Computed values

## LaAlO3(100) surface (I4/mcm), film thickness 5.4 Å
PBE results
mean nearest-neighbour (NN) spacing: 1.958 angstrom
distance between the top and bottom atomic planes of the slab: 4.624 angstrom
shortest interatomic distance: 1.819 angstrom

## Ga4AsBi3 (Amm2)
r2SCAN results
mean density of states in a window of roughly ±0.4 eV centred on EF: 0.118 states/eV per atom